Calculated properties

ωB97M-V/SMD//B3LYP-D4 with 12 explicit outer waters run on reduction half-reaction [Ni(OH)2(H2O)4]⁺ + e⁻ → [Ni(OH)2(H2O)4] in water (remark: the method's mean absolute error on like measurements is 0.19 V) finished: E⁰ vs. standard hydrogen electrode = 1.86 V
HSE06 on r2SCAN geometries run on a-InGaZnO (In:Ga:Zn = 2:1:1), Zn atom (bonded to 5 O; to 4 O without the defect; 2.45 Å from the defect) at interstitial H (charge +1; as a hydroxyl; nearest metals Zn at 2.5 Å, Ga at 2.5 Å, In at 2.6 Å, Ga at 2.7 Å and In at 2.8 Å) (remark: such values missed their lab check; a learned potential made the glass) finished: C_Q(⁶⁷Zn) = -34.3 MHz
r2SCAN + a Boltzmann size-effect model run on C15 Mo2Hf, monocrystalline with (111) top facet, current flow in the plane of that facet and normal to [10-1], zero surface specularity (remark: not checked against measurements; its bulk resistivity comes from a calculation that missed its lab check) finished: resistivity at 295 K for a film thickness of 5 nm = 21.6 micro-ohm cm, resistivity at 295 K for a film thickness of 10 nm = 17.0 micro-ohm cm, resistivity at 295 K for a film thickness of 20 nm = 14.5 micro-ohm cm
LAK on r2SCAN geometries run on a-InGaO (In:Ga = 1:1), Ga atom (bonded to 4 O; 1.83 Å from the defect) at an O vacancy (charge +2; the missing O was bonded to 1 In and 2 Ga; nearest metals Ga at 1.7 Å, Ga at 1.8 Å, In at 2.1 Å, Ga at 3.0 Å and Ga at 3.2 Å) (remark: such values missed their lab check; a learned potential made the glass; the sign means little, as η is near 1) finished: C_Q(⁷¹Ga) = -12.5 MHz